Crystal & Space group & System & Method & Remark & Calculated band gap [eV] & lab value \\
\hline
AgMnZnAsTe$_{4}$ & I-4, no. 82 & - & evGW0@r²SCAN & - & 1.37 & - \\
Ti$_{5}$Ru$_{3}$ intermetallic & P4/mmm, no. 123 & under biaxial strain of +2.4% in the (100) plane & r2SCAN & - & 0.00 & - \\
K$_{2}$SrCd$_{2}$Te$_{4}$ (potassium strontium cadmium telluride) & C2/m, no. 12 & - & sX-LDA & - & 1.64 & - \\
C$_{5}$H$_{12}$N$_{2}$S & P2$_{1}$/c, no. 14 & at 0.5 GPa & HSEsol & - & 5.03 & - \\
HfSiGe$_{2}$ & Amm2, no. 38 & - & M06-SX & - & 0.00 & - \\
Cr$_{3}$Fe intermetallic & Pm-3n, no. 223 & - & HSEsol & doubtful & 0.00 & - \\
Ba$_{2}$TlSbO$_{6}$ & P4/mmm, no. 123 & - & HSE06 & - & 0.00 & - \\
Li$_{2}$MgSnS$_{4}$ (lithium magnesium tin sulfide) & I-4, no. 82 & in the unit cell of Li$_{2}$MgGeS$_{4}$ & HSE06 & - & 3.78 & - \\
zinc(II) sulfide (ZnS) & P3m1, no. 156 & under biaxial strain of -2% in the (10-10) plane & GW (G0W0 from r²SCAN) & doubtful: the k-mesh, or the interpolation on it, may be too coarse & 3.58 & unstrained ZnS (β, zincblende, F-43m): band gap = 3.84 eV \\
Si & P43212 & - & SCAN+rVV10 & - & 1.43 & Si (Fd-3m): band gap = 1.11 eV (300 K) \\
Hf$_{2}$PtSe$_{3}$Te$_{3}$ & Cm, no. 8 & uniaxial strain ε = -0.8% along [100] & rev-vdW-DF2 & - & 0.16 & - \\
Sr$_{5}$LaN$_{4}$ (strontium lanthanum nitride) & C2/m, no. 12 & - & vdW-DF-cx & - & 0.00 & - \\
Ba2SrCdTe4 & Cmmm, orthorhombic & - & HSE06 & - & 1.31 & - \\
CaZrN$_{2}$ (calcium zirconium nitride) & I-42d, no. 122 & - & HSE06 & - & 3.58 & - \\
Ti$_{2}$AuAl intermetallic & I4/mmm, no. 139 & in the unit cell of Hf$_{2}$AuAl & HSE06 & - & 0.00 & - \\
ordered PtGe$_{0.5}$Sn$_{0.5}$ & Pmma, no. 51 & - & HSE12 & - & 0.00 & - \\